Within transition-state theory on optB88-vdW//r2SCAN+rVV10, bis(cyclopentadienyl)cobalt adsorbed on a full inhibitor layer of bis(dimethylamino)dimethylsilane (bound by SiMe2(NMe2)2 + H* → SiC4H12N* + C2H7N; 0.7 per nm²) on methylated amorphous SiO2 (a model of SiOCH), with 2.8 Si-CH3 and 1.4 OH per nm² (1.45 nm² cell) (remark: not checked against measurements; one patch of a glass that a learned potential made; the slab may have a lower form; with estimated vibrations) is found to have an Arrhenius activation energy of molecular desorption at 250 °C of 0.70 eV, a log10 of the first-order rate constant for molecular desorption in s⁻¹ at 150 °C of 7.8, a log10 of the first-order rate constant for molecular desorption in s⁻¹ at 250 °C of 9.5 and a log10 of the first-order rate constant for molecular desorption in s⁻¹ at 350 °C of 10.5.